## K2LiF3 in C2/c
LDA results
remark: doubtful: it includes the strain energy of another functional's geometry
energy relative to the composition-weighted average of KF and LiF in their Fm-3m forms: 121.9 meV per atom